C_Si near the 4H-SiC(11-20)/SiO<sub>2</sub> interface, 0.6 Å into the amorphous SiO2 from interface 2, at a site bonded to 1 C + 3 O by HSE06 (remark: one site in one model; this method missed its lab check) => C-13 Fermi contact hyperfine constant A<sub>iso</sub> of the most spin-polarized atom, charge state +1 84.3 MHz